DFT results

Calculations on Hf3Os2Pd2 [I4/mmm] with DFT (PBEsol) yield a ρ of 16.13 g/cc, a formation energy with respect to competing phases of 21 meV atom⁻¹ and a DOS at the Fermi level of 0.33 per eV per atom.
Calculations on K1 N9 O2 Ti10 [R-3m] with DFT (r2SCAN) yield a ρ of 5.13 g/cc, a formation energy with respect to competing phases of 14 meV atom⁻¹, an atomisation energy per atom of 6.44 eV per atom and a DOS at the Fermi level of 0.38 per eV per atom.
With DFT (r2SCAN), we obtain for WMo3N4 [P63mc] (no spin) a ρ of 10.89 g/cc, an atomisation energy per atom of 5.96 eV per atom and a DOS at the Fermi level of 0.313 per eV per atom.
With DFT (r2SCAN), we obtain for WMoB2 [I41md] a ρ of 12.13 g/cc, a formation energy with respect to competing phases of -2 meV atom⁻¹, an atomisation energy per atom of 6.95 eV per atom and a DOS at the Fermi level of 0.30 per eV per atom.
With r2SCAN+rVV10, we obtain for Ga4 Ge1 Sb2 Se1 [I-42m] a ρ of 5.39 g/cc, a formation energy with respect to competing phases of 27 meV atom⁻¹ and an atomisation energy per atom of 3.31 eV per atom.
Calculations on La24MnPdCu22Bi32 [I-4] with r2SCAN+rVV10 yield a ρ of 9.48 g/cc and an atomisation energy per atom of 4.30 eV per atom.
Calculations on N2 Na1 O2 Zr3 [R-3m] with DFT (r2SCAN) yield a ρ of 6.08 g/cc, a formation energy with respect to competing phases of 43 meV atom⁻¹, an atomisation energy per atom of 6.53 eV per atom and a DOS at the Fermi level of 0.31 per eV per atom.
With r2SCAN+rVV10, we obtain for Bi3 Cl1 O4 [P2/c] a ρ of 8.14 g/cc, a formation energy with respect to competing phases of 12 meV atom⁻¹ and an atomisation energy per atom of 3.95 eV per atom.
With DFT (r2SCAN), we obtain for Nb10 Ni1 Si5 [I422] a ρ of 7.31 g/cc, a formation energy with respect to competing phases of 40 meV atom⁻¹, an atomisation energy per atom of 6.38 eV per atom and a DOS at the Fermi level of 0.53 per eV per atom.
Calculations on Mn3 Os4 Si1 [Im-3m] with DFT (r2SCAN) yield a ρ of 15.03 g/cc, a formation energy with respect to competing phases of 6 meV atom⁻¹, an atomisation energy per atom of 6.02 eV per atom and a DOS at the Fermi level of 0.33 per eV per atom.
With DFT (r2SCAN), we obtain for Ag2 Ge13 O24 [P21/c] a ρ of 6.28 g/cc, a formation energy with respect to competing phases of 37 meV atom⁻¹, an atomisation energy per atom of 4.83 eV per atom and a DOS at the Fermi level of 0.02 per eV per atom.
Calculations on Ga1 S15 Se3 Ta1 W8 [P3m1] with r2SCAN+rVV10 yield a ρ of 6.94 g/cc and an atomisation energy per atom of 5.58 eV per atom.
Calculations on Ba2 Ca1 In3 O2 Sc4 [I4/mmm] with DFT (r2SCAN) yield a ρ of 4.95 g/cc, a formation energy with respect to competing phases of 60 meV atom⁻¹, an atomisation energy per atom of 4.30 eV per atom and a DOS at the Fermi level of 0.49 per eV per atom.
Calculations on calcium magnesium nitride [P-3m1] with r2SCAN+rVV10 yield a ρ of 2.98 g/cc, a formation energy with respect to competing phases of -56 meV atom⁻¹ and an atomisation energy per atom of 4.12 eV per atom.
With DFT (r2SCAN), we obtain for Ba4 K4 Pt15 [R3m] a ρ of 12.34 g/cc, a formation energy with respect to competing phases of 38 meV atom⁻¹, an atomisation energy per atom of 4.80 eV per atom and a DOS at the Fermi level of 0.37 per eV per atom.
With DFT (r2SCAN), we obtain for ZnSc5GaAl4O16 [P21/m] a ρ of 4.20 g/cc and an atomisation energy per atom of 6.43 eV per atom.
Calculations on Cu4 Ni9 V3 [P21/m] with DFT (r2SCAN) yield a ρ of 8.82 g/cc, a formation energy with respect to competing phases of 30 meV atom⁻¹, an atomisation energy per atom of 4.60 eV per atom and a DOS at the Fermi level of 0.58 per eV per atom.
Calculations on Ca2MgSi2 [P4/mbm] with DFT (r2SCAN) yield a ρ of 2.27 g/cc, a formation energy with respect to competing phases of 87 meV atom⁻¹, an atomisation energy per atom of 3.50 eV per atom and a DOS at the Fermi level of 0.46 per eV per atom.
As measured, BiVO4 (pucherite, Pbcn) has a density of 6.57 g/cm³ (calculated from X-ray cell). Calculations on bismuth orthovanadate [P21/m] with DFT (r2SCAN) yield a ρ of 5.95 g/cc, a formation energy with respect to competing phases of 18 meV atom⁻¹ and an atomisation energy per atom of 5.15 eV per atom.
Calculations on Ba1 Cu1 Si1 [P63/mmc] with DFT (r2SCAN) yield a ρ of 5.04 g/cc, a formation energy with respect to competing phases of 70 meV atom⁻¹, an atomisation energy per atom of 3.84 eV per atom and a DOS at the Fermi level of 0.66 per eV per atom.
Calculations on Bi2 Hf2 N3 Sc2 [P-3m1] with DFT (r2SCAN) yield a ρ of 9.79 g/cc, a formation energy with respect to competing phases of 134 meV atom⁻¹, an atomisation energy per atom of 5.83 eV per atom and a DOS at the Fermi level of 0.35 per eV per atom.
Calculations on Bi2Cr5O18 [C2] with r2SCAN+rVV10 yield a ρ of 4.28 g/cc, a formation energy with respect to competing phases of 50 meV atom⁻¹ and an atomisation energy per atom of 4.64 eV per atom.
With r2SCAN+rVV10, we obtain for Ba1 Cs1 O4 Ta1 [P4/nmm] a ρ of 7.20 g/cc, a formation energy with respect to competing phases of 7 meV atom⁻¹ and an atomisation energy per atom of 6.26 eV per atom.
Calculations on Fe1 Ir2 Li1 [Fm-3m] with DFT (r2SCAN) yield a ρ of 14.76 g/cc, a formation energy with respect to competing phases of 77 meV atom⁻¹, an atomisation energy per atom of 5.27 eV per atom and a DOS at the Fermi level of 0.46 per eV per atom.